Computed values

Ta2NbN3 (P-6, #174) was studied in vdW-DF2, where its theoretical band gap equals 0.00 eV.

Within DFT-PBE, Nb4AlC3 (P6_3/mmc, #194) (-1.5% biaxial strain parallel to (11-20)) is found to have a theoretical band gap of 0.00 eV. As measured, unstrained Nb4AlC3 (Ti4AlN3 type, P63/mmc) has a band gap of 0 eV (metallic, no gap).